ordered LaAl0.25Ga0.75 (Cm), biaxially strained by +2% in the (001) plane, cell otherwise fixed by GGA-PBEsol => density of states N(E) averaged over approximately E_F ± 0.2 eV 1.067 states/eV per atom, E_strained − E_unstrained 7.306 meV per atom, avg. in-plane stress (+ = tension) 2.033 GPa
ordered AlTe0.5S0.5 (C2/m) by PET-MAD-S 1.6+D3(BJ) (machine-learned potential) => E_f -0.71 eV atom⁻¹
OsOBr2 (Immm), constrained to the OsOCl2 lattice by vdW-DF-cx (remark: without LO-TO splitting) => highest optical phonon frequency at Γ 892 1/cm
Cs2SrHgCl6 (Fm-3m) by r²SCAN => CBM effective mass 0.47 m₀
InGa3PAs3 (P3m1) by PET-OMAD-S (machine-learned potential) => lowest optical phonon frequency at Γ (imaginary shown as negative) 38.41 1/cm
WNb6Pd (I4/mmm) by PET-MAD-S 1.6 (machine-learned potential) => E_f -0.04 eV atom⁻¹
La6LuScO2 (Fm-3m) by r²SCAN => density of states N(E) averaged over approximately E_F ± 0.2 eV 0.829 states/eV per atom
MgHg4S4Se (R3m) by EV93 => CBM effective mass 0.06 m₀